Calculated properties

Q: What does r2SCAN give for Al₄Ce₃Si₆ [P3̄m1, No. 164]?
A: The V/N is 21.0 Å3/atom.

Task: estimate the r2SCAN result for the 155Gd Mössbauer spectrum of GdTiO3Cl [C2/m].
Answer: Gd IS (vs. SmPd₃ source) 0.54 mm/s, signed quadrupole coupling constant (QCC) of Gd -8.85 mm/s, Vzz at the Gd nucleus -20.1 ×10²¹ V/m² and Gd quadrupolar asymmetry parameter ηQ 0.51